DFT results

* rhombohedral Co3 Ni3 W2 (R32, no. 155), (10-10) face, slab thickness = 7.7 Å: DFT (r2SCAN) (remark: doubtful) surface energy γ 2.59 J/m2
* monoclinic Cd1 O3 Sn1 Zn1 (P21/m, no. 11), (010) face, slab thickness = 4.4 Å: DFT (PBEsol) surface energy γ 0.57 J/m2